Task: estimate the vdW-DF-cx result for HgCd₄Te₅ in I4̄, tetragonal (remark: doubtful: it includes the strain energy of another functional's geometry).
Answer: formation energy -0.28 eV per atom